the Ag2ScY3(110) surface (space group #123) (thickness t = 7.5 Å) was studied in r2SCAN, where its average nearest-neighbor distance equals 3.072 Å, its separation of the film's two opposite outermost atomic planes equals 5.339 Å and its closest atom–atom distance equals 3.025 Å. Within PBEsol, the (0001) surface of NbCo3 (space group R-3m) (14.4 Å film) is found to have an average nearest-neighbor distance of 2.461 Å, a separation of the film's two opposite outermost atomic planes of 12.28 Å and a closest atom–atom distance of 2.398 Å.